According to r²SCAN+rVV10, a neutral Pt interstitial in SnPt4Se10 [P-3m1] (45-atom cell) (remark: doubtful: the cells may differ in a second way, such as a distortion that only some of them made, so their differences needn't come from the stated change) has a density of states within about 0.4 eV of the Fermi level of 0.224 states/eV per atom.

At the DFT (PBEsol) level, 6H-FeBaO3 [P63/mmc, hexagonal] shows a density of states within about 0.4 eV of the Fermi level of 0.259 states/eV per atom, a spin polarisation near the Fermi level of -55.00 % and a largest spin moment on one atom of 3.416 μB.

At the DFT (PBEsol) level, Ga-site Tl (TlGa) in AlGa2La4 [R-3m, rhombohedral] (sublattice concentration 1/8) shows a density of states within about 0.4 eV of the Fermi level of 0.923 states/eV per atom.

At the BEEF-vdW level, a neutral Rh-on-Mg antisite (next to 1 Ir, 4 Mg, 3 Rh and 3 Sn) in Mg4IrRhSn2 [P-6m2] (32-atom cell) shows a density of states within about 0.4 eV of the Fermi level of 0.429 states/eV per atom.

According to r²SCAN+rVV10+SOC, a neutral Ta vacancy (Vac(Ta)) in V2Nb3TaC3 [P3m1, trigonal] (cell size N_atoms = 36) has a density of states within about 0.4 eV of the Fermi level of 0.531 states/eV per atom.

According to HSE06 hybrid DFT, Zn-site Ga (GaZn) in ZnPdLa2 [P21/m, monoclinic] (sublattice concentration 1/8) has a density of states within about 0.4 eV of the Fermi level of 0.724 states/eV per atom.

At the r2SCAN meta-GGA level, InMg2SrGe [I4mm, tetragonal] shows a density of states within about 0.4 eV of the Fermi level of 0.253 states/eV per atom.

According to HSE06 hybrid DFT, a neutral Y vacancy (VY) in AgPt9Y2 [P4/mmm, tetragonal] (cell size N_atoms = 24) has a density of states within about 0.4 eV of the Fermi level of 0.683 states/eV per atom.